Computed values

At the HSE06 level, Si-site Ir (IrSi) in 3C-carborundum [F-43m] (3C polytype, charge 0, spin 1/2, about Cs symmetry, nucleus: Ir with 4 C at 1.99 to 2.00 Å, part of the defect and with the most spin) (remark: transition-metal guests' couplings missed their lab check; probably depends on the cell's size; much of the isotropic part may be the PAW potential's error; the PAW potential made test molecules' isotropic parts too large; the orbital term is left out, and may be large; the isotropic part lacks core polarization; in a test radical the isotropic part was over 25% off the all-electron value) shows an isotropic ¹⁹³Ir hyperfine coupling a of -20.3 MHz.